Calculated properties

Cs2LiSb [Cmcm] by PBEsol+D3 (remark: doubtful: it includes the strain energy of another functional's geometry) -> energy of formation -0.61 eV per atom
MgMo2Si2 [P4/mbm] by PET-OMAD-S (machine-learned potential) -> energy of formation -0.39 eV per atom
Y2ScHf3Ir6 [Immm] by MACE-MPA-0 (machine-learned potential) (remark: doubtful: it relaxed to a cell whose proportions differ from the given one's by over 8%) -> energy of formation -0.86 eV per atom
CuAl2Ru2 [P4/m] by optB88-vdW (remark: doubtful: it includes the strain energy of another functional's geometry) -> energy of formation -0.39 eV per atom
Fe4CoPd2Ni [P4mm] by PET-OMat-S (machine-learned potential) -> energy of formation -0.03 eV per atom
Ba3In2Bi4 [C2/m] by r²SCAN -> energy of formation -0.82 eV per atom
Ba2Ru2AsP [Imma] by HSE06 -> energy of formation -0.92 eV per atom
YInI6 [C2] by LDA (remark: doubtful: it includes the strain energy of another functional's geometry) -> energy of formation -1.36 eV per atom
PdNi3 [R-3m] by vdW-DF2 (remark: doubtful: it includes the strain energy of another functional's geometry) -> energy of formation 0.19 eV per atom
Ga2SbAs [Cmmm] by GGA-PBEsol -> energy of formation -0.13 eV per atom
Ti2Pt2Se3STe4 [P1] by r2SCAN+rVV10 -> energy of formation -0.78 eV per atom
La4YSn3 [I4/mcm] by HSE06 (remark: doubtful: it includes the strain energy of another functional's geometry) -> energy of formation -0.86 eV per atom
SnPb7S2Se4Te2 [I4/mmm] by GGA-PBEsol -> energy of formation -0.45 eV per atom
Sr3Ru4Sn4 [I-43m] by MS-PBEl (remark: doubtful: it includes the strain energy of another functional's geometry) -> energy of formation -0.33 eV per atom
Pt5Cu6Zn [Immm] by PET-OMat-S (machine-learned potential) -> energy of formation -0.20 eV per atom
YZn2Sn2 [Cmcm] by GGA-PBEsol -> energy of formation -0.42 eV per atom
HfV3C4 [R-3m] by r2SCAN+SOC (remark: doubtful: it includes the strain energy of another functional's geometry) -> energy of formation -0.65 eV per atom
Al5PSb4 [I-4] by HSE06 (remark: doubtful: it includes the strain energy of another functional's geometry) -> energy of formation -0.36 eV per atom
Ta6Ru5Rh [C2/m] by MS1 (remark: doubtful: it includes the strain energy of another functional's geometry) -> energy of formation -0.42 eV per atom
Ti2TaNbAl12 [P4/mmm] by PET-OMat-S (machine-learned potential) -> energy of formation -0.38 eV per atom
RuS [P4/nmm] by PET-OMAD-S (machine-learned potential) (remark: doubtful: it includes the strain energy of another functional's geometry) -> energy of formation -0.37 eV per atom
Ti4Nb2Ni9 [Cm] by PET-OMat-S (machine-learned potential) -> energy of formation -0.29 eV per atom
Ca2MgZnN [P4/mmm] by HSE06 -> energy of formation -0.40 eV per atom
CuInGa3 [P21/m] by SevenNet-0 (machine-learned potential) -> energy of formation -0.03 eV per atom
Zn2SnPbAs2Sb2 [C2] by LDA -> energy of formation 0.05 eV per atom
Ni7PtAl4 [Pm] by r²SCAN -> energy of formation -0.57 eV per atom
CdZnS2 [Cm] by GGA-PBEsol -> energy of formation -0.73 eV per atom
Ta3In2Se6 [R32] by vdW-DF3-opt1 (remark: doubtful: it includes the strain energy of another functional's geometry) -> energy of formation -0.72 eV per atom
Pd8Al [I4/mmm] by HSE06 (remark: doubtful: it includes the strain energy of another functional's geometry) -> energy of formation -0.39 eV per atom
BaIr2As2 [I4/mmm] by HSE06 (remark: doubtful: it includes the strain energy of another functional's geometry) -> energy of formation -0.79 eV per atom
V2Pd [P4/nmm] by GGA-PBEsol -> energy of formation -0.19 eV per atom
Ti2V6C4AsP3 [Cm] by HSE06 (remark: doubtful: it includes the strain energy of another functional's geometry) -> energy of formation -0.89 eV per atom